stannite CZGeS, substitutional tungsten on the zinc site, on 1 of 4 sublattice sites by DFT-PBEsol (remark: doubtful: the moment doesn't fit the electron count, so bands are partly filled on this k-mesh) → calculated energy gap between occupied and unoccupied states 0.000 eV
ordered HgS<sub>0.25</sub>Te<sub>0.75</sub> in P-4m2, #115 by hybrid DFT (HSE06) → calculated energy gap between occupied and unoccupied states 0.192 eV
F6 Mg1 Rh1 in R-3, #148, substitutional bismuth on the rhodium site, on 1 of 4 sublattice sites by DFT (r2SCAN) (remark: doubtful) → calculated energy gap between occupied and unoccupied states 0.208 eV
SnGe11Si4 in P1, neutral Ge vacancy (site 7 of 11), 32-atom cell by TASK → calculated energy gap between occupied and unoccupied states 0.000 eV
N2 Ni1 S2 in C2/m, #12, substitutional phosphorus on the sulfur site, 12.5% P doping by HSE06+D3(BJ) (remark: doubtful: the cell isn't fully relaxed) → calculated energy gap between occupied and unoccupied states 0.000 eV
Ni2 O8 Sr1 V2 in R-3, #148, neutral antisite vanadium on the strontium sublattice, simulation box of 52 atoms by HISS → calculated energy gap between occupied and unoccupied states 3.297 eV, total spin magnetic moment of the cell 3 μ_B, maximum site-projected spin moment 2.278 μ_B
InGaAsSb in P-4m2 by r2SCAN+SOC → calculated energy gap between occupied and unoccupied states 0.000 eV
tantalum monoarsenide in I4<sub>1</sub>md, #109, substitutional lead on the tantalum site, on 1 of 18 sublattice sites by r2SCAN+rVV10 → calculated energy gap between occupied and unoccupied states 0.000 eV
Mo1 N2 Zn1 in P6<sub>3</sub>mc, #186, neutral antisite zinc on the molybdenum sublattice, simulation box of 32 atoms by r2SCAN-L → calculated energy gap between occupied and unoccupied states 0.000 eV
Cd6 S2 Se3 Te1 in P3m1, #156, neutral cadmium monovacancy (site 6 of 6), simulation box of 48 atoms by r2SCAN+D3(BJ) → calculated energy gap between occupied and unoccupied states 0.000 eV
chalcopyrite copper gallium ditelluride in I-42d, #122, substitutional lead on the gallium site, on 1 of 8 sublattice sites by PBEsol+D3 → calculated energy gap between occupied and unoccupied states 0.000 eV
InGa3AlN5 in Imm2, neutral Al vacancy, 50-atom cell by HISS → calculated energy gap between occupied and unoccupied states 0.813 eV, total spin magnetic moment of the cell 3 μ_B, maximum site-projected spin moment 0.659 μ_B
ordered In<sub>0.5</sub>Al<sub>1.5</sub>BP<sub>3</sub> in P3m1, #156, substitutional lead on the aluminum site (site 1 of 3), on 1 of 9 sublattice sites by PBEsol+D3(BJ) → calculated energy gap between occupied and unoccupied states 0.000 eV
W9TlSi17 in C2 by hybrid DFT (HSE06) → calculated energy gap between occupied and unoccupied states 0.000 eV
tetradymite-type Sb<sub>2</sub>SeTe<sub>2</sub>, substitutional palladium on the antimony site, on 1 of 14 sublattice sites by rVV10 → calculated energy gap between occupied and unoccupied states 0.000 eV
Pt2 S1 Se5 Sn1 in P3m1, #156, substitutional phosphorus on the sulfur site, on 1 of 4 sublattice sites by HSE06+D3(BJ) → calculated energy gap between occupied and unoccupied states 0.000 eV